| compound | symmetry | theory | cell volume per atom [Å^3/atom] |
|---|---|---|---|
| monoclinic MoVSn2Se8 | P2/m | rev-vdW-DF2 | 23 |